Computed values

compound, space group, system, theory, cubic anharmonic force as a percentage of the harmonic force at classical thermal displacements, four-phonon scattering as a percentage of all scattering of heat-carrying phonons, Wigner coherence term as a percentage of total κL
tetragonal Au2 O4 Sr1, #88, calculated at 600 K, r²SCAN, 20, 10, 5
paraguanajuatite (bismuth selenide), -, calculated at 300 K, r²SCAN+rVV10, 20, 6, 7
Sr2YFeO5, Cmc21, at 600 K, r²SCAN+U, 24, 15, 26
γ-tin nitride, -, calculated at 300 K, r²SCAN, 13, 3, 2
perovskite rubidium manganese fluoride, -, calculated at 300 K, r²SCAN+U, 26, 21, 11
helvite (Be3Mn4Si3O12S), -, calculated at 600 K, r²SCAN+U, 21, 9, 12
orthorhombic Al1 Lu3 O6, #36, calculated at 600 K, r²SCAN, 21, 12, 20
trigonal Mg2 N2 Sr1, #164, calculated at 300 K, r²SCAN, 15, 6, 2
triclinic Ba1 Ga2 S6 Si1, #1, calculated at 600 K, r²SCAN, 24, 22, 29
monoclinic Al2 La4 O9, #14, calculated at 600 K, r²SCAN, 21, 16, 49
tetragonal Ge3 Ta5, #140, calculated at 600 K, r²SCAN, 16, 7, 4
tetragonal Ga2 S2 Te1, #109, calculated at 600 K, r²SCAN+rVV10, 25, 17, 5
rhombohedral B2 Ge1 Ni1 O6, #148, calculated at 300 K, r²SCAN+U, 12, 3, 1
trigonal Al1 F6 In1 Mg1, #149, calculated at 300 K, r²SCAN, 17, 27, 23
orthorhombic Ga1 O6 Sm3, #36, calculated at 300 K, r²SCAN, 16, 5, 7
orthorhombic O3 Pd1 Sr1, #63, calculated at 300 K, r²SCAN, 14, 5, 1
perovskite KMgF3, Pm-3m, at 600 K, r²SCAN, 24, 30, 16
monoclinic Ca2 O8 Zr3, #12, calculated at 300 K, r²SCAN, 15, 4, 6
hexagonal Ba3 Ca1 Fe2 O9, #194, calculated at 300 K, r²SCAN+U, 15, 10, 14
α-ferric oxide, -, calculated at 600 K, r²SCAN+U, 21, 10, 11
Mg2Al3CrS8, R-3m, at 600 K, r²SCAN, 23, 8, 9
LaAgOSe, P4/nmm, at 300 K, r²SCAN, 18, 14, 9
orthorhombic Cl1 Eu1 O3 Se1, #62, calculated at 300 K, r²SCAN, 17, 37, 25
trigonal Al1 In1 O6 W1, #163, calculated at 300 K, r²SCAN, 13, 3, 5